{"compound": "single Pd atom on freestanding pristine monolayer 1T-HfSe2", "system": "where it lands", "method": "r2SCAN+rVV10", "remark": "this method missed its lab check", "magnitude of z relative to the sheet midplane [Å]": 2.00}
{"compound": "vacancy-compensated Sr-doped Pca2₁ Hf0.5Zr0.5O2, Sr on 9.38% of cation sites and vacancies on 4.69% of O sites", "system": "stress-free, one quasi-random Zr15Hf14Sr3O61 cell, single domain, axis 1 the long one and 3 along the polarization as counted from fluorite", "method": "r2SCAN+rVV10", "remark": "not checked against measurements", "piezoelectric strain constant d33 [pm/V]": -3.4, "piezoelectric strain constant d31 [pm/V]": 1.3, "piezoelectric strain constant d32 [pm/V]": -2.9, "piezoelectric strain constant d15 [pm/V]": 4.9, "piezoelectric strain constant d24 [pm/V]": 9.6, "d33,f with in-plane substrate clamping, along c [pm/V]": -3.89}
{"compound": "a-InGaZnO4 model prepared by cooling at 3 K/ps", "system": "O atom (neighbours Ga at 2.01 Å (which has 5 O), In at 2.06 Å (5 O), Zn at 2.10 Å (4 O), In at 2.19 Å (6 O); 3.85 Å from the defect) at interstitial H (charge -1; as H on metal; nearest metals In at 1.8 Å, Ga at 2.1 Å, Ga at 2.6 Å, Ga at 2.8 Å and Ga at 2.8 Å)", "method": "LAK on r2SCAN geometries", "remark": "such values missed their lab check; a learned potential made the glass; usually not the lowest form at this charge; includes a lasting rearrangement of the glass", "¹⁷O quadrupole coupling C_Q (eQV_zz/h) [MHz]": 2.92, "η (EFG)": 0.52}
{"compound": "Ti(CH3)Cl2* → Ti(CH3)Cl* + Cl* on the Si-terminated C54-TiSi2(111) surface", "method": "harmonic transition-state theory on r2SCAN+rVV10//rev-vdW-DF2", "remark": "the same calculation in rev-vdW-DF2 missed its lab check on barriers; a pose that displaces a surface atom is lower", "base-10 logarithm of the forward reaction rate constant in s⁻¹ at 200 °C": 9.5, "base-10 logarithm of the forward reaction rate constant in s⁻¹ at 300 °C": 10.1, "base-10 logarithm of the forward reaction rate constant in s⁻¹ at 400 °C": 10.5}
{"compound": "clean InP(110)", "system": "reaction Zn(CH3)2(g) → ZnCH3* + CH3* (dissociative adsorption; ZnCH3 goes to the P atom and CH3 to the In atom) at two bonded surface atoms (bare In and bare P), 1.47 nm² cell", "method": "r2SCAN+rVV10", "Bader atomic charge Q(P) of the reacting atom in the transition-state structure [e]": -1.02, "Bader atomic charge Q(In) of the reacting atom in the transition-state structure [e]": 1.00, "Bader atomic charge Q(Zn) of the reacting atom in the transition-state structure [e]": 0.75, "Bader atomic charge Q(C) of the reacting atom in the transition-state structure [e]": -0.46}
{"compound": "amorphous Ga-Zn oxide (Ga:Zn = 1:1)", "system": "Ga atom (neighbours O at 1.81, 1.81, 1.85 and 1.91 Å; nearest metal Ga at 2.96 Å; 4.61 Å from the defect) at an O vacancy (charge +1; the missing O was bonded to 1 Ga and 2 Zn; nearest metals Ga at 1.6 Å, Zn at 1.6 Å, Zn at 2.5 Å, Ga at 3.3 Å and Ga at 3.3 Å)", "method": "LAK on r2SCAN geometries", "remark": "not checked against measurements; a learned potential made the glass; the isotropic part lacks core polarization; this form is never the stable one in HSE06", "isotropic average Tr(A)/3 of the ⁶⁹Ga hyperfine tensor [MHz]": 49.0, "principal hyperfine parameter A_ii(⁶⁹Ga), smallest by absolute value [MHz]": 44.7, "intermediate-magnitude ⁶⁹Ga A-tensor principal component [MHz]": 45.0, "⁶⁹Ga hyperfine coupling A_zz (largest-magnitude principal value) [MHz]": 57.4}
{"compound": "OZn", "system": "pair made of Zn-site Sn and Zn-site Ga, charge +1, atom: O with 1 Ga at 1.84 Å and 2 Zn at 2.00 Å, 1.8 Å from the defect", "method": "HSE06 ΔSCF on r2SCAN geometries", "remark": "such values missed their lab check", "change in oxygen 1s binding energy from its perfect-crystal value [eV]": 0.13}
{"compound": "Al(CH3CH(CH2)CH3)2(Me-amd) adsorbed on Al-terminated θ-CuAl2(001)", "system": "Me-amd: N,N'-dimethylacetamidinate", "method": "r2SCAN+rVV10//rev-vdW-DF2", "remark": "the same calculation in rev-vdW-DF2 missed its lab check", "energy of adsorption (negative = exothermic) [eV]": -2.11, "formation energy ΔE_f with respect to solid aluminum and gaseous CH4, NH3 and H2 [eV]": 7.53}
{"compound": "gaseous Ta(SH)3", "system": "name: tris(sulfanyl)tantalum", "method": "B2GP-PLYP-D3(BJ)//ωB97X-D3(BJ)", "remark": "a ground state's spin is unsure; the neutral has a lower form", "S–T gap E_triplet − E_singlet (without ZPVE) [eV]": 0.11}
{"compound": "gas-phase ion-pair formation e⁻ + MeSO3H → CH2SO2OH⁺ (as loosely held pieces) + H⁻ + e⁻", "system": "parent molecule: methanesulfonic acid", "method": "CCSD(T)//ωB97X-D3(BJ)", "remark": "not checked against measurements; DFT may falsely share the charge between the ion's pieces", "0 K thermochemical threshold energy [eV]": 10.48}
{"compound": "gas-phase reaction BH3(py) → BH3 + pyridine", "system": "py: pyridine", "method": "a collision-limit estimate on CCSD(T)//PBE0-D3(BJ)", "remark": "not checked against measurements", "upper bound on log10(k∞/s⁻¹) at 200 °C": 2.6, "upper bound on log10(k∞/s⁻¹) at 300 °C": 5.2, "upper bound on log10(k∞/s⁻¹) at 400 °C": 7.0}
{"compound": "gas-phase protolysis Ir(EtCp)(cod) + HCOOH → Ir(HCOO)(cod) + EtCpH", "system": "EtCpH: 1-ethylcyclopentadiene, cod: 1,5-cyclooctadiene", "method": "ωB97X-D3(BJ)", "reaction entropy ΔS_r (298 K, 1 bar) [J/(mol K)]": 20.4, "zero-point energy correction to the reaction enthalpy [kJ mol⁻¹]": -2.9}
{"compound": "Pt", "space_group": "Fm-3m", "system": "adsorbed atomic O on the (111) surface, unreconstructed, with the B step (close-packed, with a triangular microfacet), on the vicinal (332) surface with terraces 12.8 Å wide, one O per 8.3 Å of step, with O at the step, in an fcc hollow, bonded to 2 Pt of the step's edge and 1 Pt of the terrace", "method": "DFT (PBEsol)", "height relative to the unrelaxed step edge [Å]": 1.13, "signed horizontal distance from the ideal, unrelaxed step edge (downhill positive) [Å]": -0.86, "nearest O–Pt separation [Å]": 2.02}
{"compound": "amorphous In-Ga-Zn oxide (In:Ga:Zn = 4:2:3)", "system": "O atom (bonded to 3 In and 1 Zn; 2.89 Å from the defect) at an O vacancy holding one H (charge +1; as H on metal; the missing O was bonded to 1 In, 1 Ga and 1 Zn; nearest metals Ga at 1.8 Å, In at 2.1 Å, Zn at 2.4 Å, In at 3.2 Å and Zn at 3.3 Å)", "method": "r2SCAN meta-GGA", "remark": "not checked against measurements; a learned potential made the glass; without the cell's charged background, about 0.2 eV higher per unit of positive charge; with the core hole its sign may differ", "ΔE_B(O 1s, initial state) with respect to the pristine-film O average [eV]": 0.56, "initial-state O 1s core-level shift (CLS) from the same atom's binding energy in the pristine structure [eV]": 0.23}
{"compound": "amorphous In-Zn-O with In:Zn = 2:1", "system": "O atom (bonded to 4 In at 2.15 to 2.21 Å), defect-free, quenched sample 2", "method": "r2SCAN meta-GGA", "remark": "such values missed their lab check; a learned potential made the glass", "¹⁷O quadrupole coupling C_Q (eQV_zz/h) [MHz]": 1.99, "η (EFG)": 0.20}
{"compound": "yttrium- and scandium-doped Pca2_1 HfO2 with the two dopants on 6.25% and 6.25% of the cation sites respectively and 3.12% of the O sites vacant for charge compensation", "system": "stress-free, one quasi-random Hf28Y2Sc2O62 cell", "method": "r2SCAN+rVV10", "remark": "not checked against measurements", "lattice constant a [Å]": 5.233, "b-axis length [Å]": 5.032, "c-axis lattice parameter [Å]": 5.085}
{"compound": "B4Mg2Ru5", "space_group": "Pbam, orthorhombic", "system": "r2SCAN structure, axes c < a < b", "method": "LAK + Boltzmann transport with a constant mean free path", "remark": "the same calculation in r2SCAN missed its lab check; a component's sign depends on the scattering that is assumed; so anisotropic that a polycrystal's value can lie far from the mean", "ordinary R_H at 295 K (H ∥ a, low-field limit, negative if electron-like) [×10⁻¹⁰ m³/C]": 4.41, "295 K ordinary Hall coeff. (low field, B along b, − for electrons, + for holes) [×10⁻¹⁰ m³/C]": 5.01, "ordinary Hall coefficient R_0 in the low-field limit (T = 295 K, H ∥ c, negative for electrons) [×10⁻¹⁰ m³/C]": -2.78, "directionally averaged low-field Hall coefficient R_0 at T = 295 K [×10⁻¹⁰ m³/C]": 2.22}
{"compound": "adsorbed MoCl2 + adsorbed H → adsorbed MoCl + adsorbed HCl on Si-terminated tetragonal MoSi2(112)", "method": "r2SCAN+rVV10//rev-vdW-DF2", "remark": "the same calculation in rev-vdW-DF2 missed its lab check", "activation energy E_a (reference: reactants adsorbed separately) [eV]": 1.94}
{"compound": "reaction Ti(N(CH3)2)2* + H* → Ti(N(CH3)2)* + HN(CH3)2* on Al-terminated γ-TiAl(110)", "method": "harmonic transition-state theory on r2SCAN+rVV10//rev-vdW-DF2", "remark": "the same calculation in rev-vdW-DF2 missed its lab check on barriers; the energy of spin polarization is rev-vdW-DF2's; the saddle is only one stage's, and another may be higher; DFT didn't follow the whole path; the slab's lower magnetic state isn't used", "log10 of the forward rate constant in site⁻¹ s⁻¹ at 200 °C and unit coverages": -5.5, "log10 of the forward rate constant in site⁻¹ s⁻¹ at 300 °C and unit coverages": -2.1, "log10 of the forward rate constant in site⁻¹ s⁻¹ at 400 °C and unit coverages": 0.3, "log10 k_b (s⁻¹ per site, unit coverages) at 300 °C": 9.5}
{"compound": "F⁻ formation from gas-phase AlF by electron attachment with loss of atomic Al", "method": "CCSD(T)//ωB97X-D3(BJ)", "remark": "not checked against measurements", "0 K thermochemical threshold energy [eV]": 3.61}
{"compound": "Ag", "space_group": "Fm-3m, cubic", "system": "in shear on (111) along [11-2], other stresses relaxed", "method": "r2SCAN meta-GGA", "remark": "this method missed its lab check; so low a stress is rough, and there may be a later peak", "τ_ideal (true shear stress, first peak) [GPa]": 1.25, "normalized ideal shear strength τ_max/G": 0.069}
{"compound": "Hf(OMe)4 adsorbed on β-Si3N4(0001) with 6.0 F and 6.0 NH per nm²", "system": "coverage 0.67 per nm², intact", "method": "r2SCAN+rVV10", "remark": "at best metastable, as a reacted form is lower in r2SCAN+rVV10", "surface deformation energy [eV]": 0.06, "adsorbate deformation energy [eV]": 0.33, "interaction energy between the distorted adsorbate and distorted surface [eV]": -1.29, "nonlocal dispersion component of E_ads [eV]": -0.49}
{"compound": "OH-terminated amorphous Al2O3 (7.2 OH nm⁻²)", "system": "reaction O-H* + Hf(NMe2)4 → O-Hf(NMe2)3* + HNMe2 (Hf(NMe2)4 = tetrakis(dimethylamido)hafnium) at a full inhibitor layer of acetylacetone (enol) (bound by Hacac + OH* → C5H7O2* + H2O; 3.6 per nm²), less one molecule per cell,, 1.11 nm² cell", "method": "rev-vdW-DF2//r2SCAN+rVV10", "remark": "not checked against measurements; one patch of a glass that a learned potential made; the slab has a lower form", "ΔE_rxn (separated reactants → adsorbed products) [eV]": 0.70}
{"compound": "GaN in the wurtzite structure", "system": "(0001) film at -2% biaxial strain, lowest unconstrained path found for polarization reversal in 48 formula units", "method": "HSE06 on r2SCAN+rVV10 geometries", "computed band gap (at the transition state) [eV]": 3.35}
{"compound": "OH-terminated amorphous HfO2 (6.7 OH nm⁻²)", "system": "reaction O-H* + HfCp(NMe2)3 → O-Hf(C5H5)(NMe2)2* + HNMe2 (HfCp(NMe2)3 = (cyclopentadienyl)tris(dimethylamido)hafnium) at a full inhibitor layer of iodoethane (bound by EtI → C2H5* + I*; 1.7 per nm²), less one molecule per cell,, 1.19 nm² cell, gas at 10 Pa", "method": "transition-state theory on optB88-vdW//r2SCAN+rVV10", "remark": "not checked against measurements; one patch of a glass that a learned potential made; with estimated vibrations", "log10 of the site-normalised net rate (s⁻¹) at 150 °C, parallel reactions not considered": 4.0, "log10 of the site-normalised net rate (s⁻¹) at 250 °C, parallel reactions not considered": 3.8, "log10 of the site-normalised net rate (s⁻¹) at 350 °C, parallel reactions not considered": 2.3}
{"compound": "AgCuO2", "space_group": "C2/m, monoclinic", "system": "r2SCAN structure, axes b < c < a", "method": "PBEsol + Boltzmann transport with a constant mean free path", "remark": "not checked against measurements; it has a gap, or nearly one, in some functional, so may be no metal; the lattice has imaginary phonons at 295 K in one or more functionals", "orbital magnetoresistance with the field perpendicular to the current (three-axis average, field × mean free path = 100 T nm) [%]": 1.1, "orbital magnetoresistance with the field perpendicular to the current (three-axis average, field × mean free path = 1000 T nm) [%]": 54, "three-axis-averaged longitudinal orbital magnetoresistance at Bλ = 100 T·nm [%]": 0.32, "three-axis-averaged longitudinal orbital magnetoresistance at Bλ = 1000 T·nm [%]": 11}
{"compound": "Mo(110)-(2×1)-O (θ = 1/2, 3-fold hollow sites)", "system": "Si atom (in C3H9Si; bonded to 3 C, and to O of the surface) of reacted SiMe3(OMe) (split into C3H9Si (on O) and CH3O (on Mo)), coverage 0.89 per nm²", "method": "r2SCAN ΔSCF on r2SCAN+rVV10 geometries", "remark": "its lab check passed, but had no case like this; other products may be lower", "Si 2p3/2 core-level binding energy relative to E_F (calibrated against one experimental peak) [eV]": 101.10}
{"compound": "ordered Hf0.5Zr0.5O2", "space_group": "Pc, monoclinic", "system": "Hf-site W, net spin 2 μB at charge -2 and 1 μB at charge -3", "method": "HISS", "remark": "one charge is never the lowest (negative U); such barriers missed their lab check, and real ones can be far lower", "classical electron trapping barrier from configuration-coordinate potential energy curves, defect charge -2 before capture [eV]": 0.23}
{"compound": "non-crystalline In–Ga–Zn oxide with [In]:[Ga]:[Zn] = 10:1:1", "system": "O atom (of a hydroxyl; neighbours Ga at 1.89 Å (which has 5 O), In at 2.18 Å (5 O); H at 0.976 Å; 0.98 Å from the defect) at interstitial H (charge -1; as a hydroxyl; nearest metals Zn at 2.3 Å, Ga at 2.4 Å, In at 2.6 Å, In at 2.6 Å and In at 2.9 Å)", "method": "LAK on r2SCAN geometries", "remark": "such values missed their lab check; a learned potential made the glass; it may ionize in a larger cell; metals trap two of the electrons, and in HSE06 such forms are almost never as stable as charge +1; includes a lasting rearrangement of the glass; the sign means little, as η is near 1", "¹⁷O quadrupole coupling C_Q (eQV_zz/h) [MHz]": -5.89, "η (EFG)": 0.95}
{"compound": "Zr-substituted wurtzite GaN (cation-site fraction 12.5%) with compensating cation vacancies (cation-site fraction 4.17%)", "system": "stress-free, one quasi-random Ga40Zr6N48 cell, uniform polarization reversal through the layered hexagonal structure", "method": "r2SCAN+rVV10", "anion switching displacement relative to the cations (mean) [Å]": 1.189, "average effective charge carried by an anion during switching [e]": -2.97}
{"compound": "the C49 ZrSi2(001) / 2.4 O atoms per nm² / C49 ZrSi2(001) junction", "system": "listed from the bottom up, close-packed rows parallel", "method": "r2SCAN meta-GGA", "remark": "an idealized interface", "Bader net charge per nm² of interface, O [e/nm²]": -4.0}
{"compound": "thermal ALD of Al3Ta on Al-terminated Al3Ta(110) from TaF5, then Al(CH3CH(CH2)CH3)3", "system": "doses: 10 Pa for 2 s then 100 Pa for 10 s, with 5 s purges", "method": "a mean-field microkinetic model on r2SCAN+rVV10//rev-vdW-DF2 (worse than guessing on published processes)", "remark": "this model missed its lab check; no growth of Al3Ta, with solid AlF3 favoured; that may be false, as this functional puts deposition too far uphill; the co-reactant alone keeps depositing its own metal; a gap in growth may be false, as a full layer can jam in the model", "net areal density of Al atoms added per cycle at 200 °C [atoms/nm²]": 0.00, "net areal density of Ta atoms added per cycle at 200 °C [atoms/nm²]": 0.00, "net areal density of Al atoms added per cycle at 300 °C [atoms/nm²]": 0.00, "net areal density of Ta atoms added per cycle at 300 °C [atoms/nm²]": 0.00}